crystal  space group  theory  result
La3Pt4Al7  C2/m, monoclinic  r2SCAN  width of hyperbolic range 0.00 eV; mean interband ε2 from 800 to 2500 nm 47
La3Pt2Ga4  C2/m, monoclinic  r2SCAN  interband ε2 (3 eV) 10; interband ε2 (5 eV) 7.8